Simulation summary

1. Si(111), with one Cl on each top Si atom, F atom (in CF2; bonded to C; one of 2 alike) of reacted CF2 (turned into CClF2 (with Cl from the slab, on Si)), coverage 0.87 per nm²: r²SCAN+rVV10 (remark: other products may be lower) bond length F-C 1.35 Å, height above the adsorbate-free surface's top heavy atom 0.3 Å
2. 4H-carborundum, F_i–Ti_Si center, 4H polytype, charge +1, nearly C3v symmetry: HSE06 at r²SCAN's lattice bond length F-C (at the defect) 1.418 Å